{"compound": "gaseous SeMe(OSiMe3)⁺", "system": "doublet, cation of: methyl(trimethylsiloxo)selenium", "method": "ωB97X-D3(BJ)", "Se-C distance (center to ligand) [Å]": 1.904, "Se-O distance [Å]": 1.688, "C-Se-O angle [degrees]": 98}